Calculated properties

| Crystal | Space group | System | Method | Theoretical bandgap energy [eV] |
|---|---|---|---|---|
| ZrGeO4 | I-4m2 | - | evGW0@r²SCAN | 5.57 |
| C6H9N3S2 | P21 | -1.5% biaxial strain in the (001) plane | optB88-vdW | 1.69 |
| BrMgO6Tl | #162 | - | r²SCAN-L | 0.00 |
| orthorhombic beryllium silicon nitride | - | - | DFT (PBEsol) | 4.95 |